Computed values

fluorinated (-111) surface of monoclinic HfO2 with 18.3 F atoms per nm², F atom (in a molecule with no bond to the surface; bonded to Cl; F-Cl 1.63 Å) of intact adsorbed ClF3, 0.76 nm⁻² coverage / r²SCAN on r²SCAN+rVV10 geometries (remark: the surface is metastable, as it has a lower form; partly dissociated, with a bond stretched by over 18%; a bond of the surface opens; less sure, as electrons probably drifted into a level that the hole pulls down) / Bader charge on F in the core-hole state, including the charge of the hole 0.13 e / adsorbate Bader electron gain in the core-hole state (overstates charge transfer) 0.30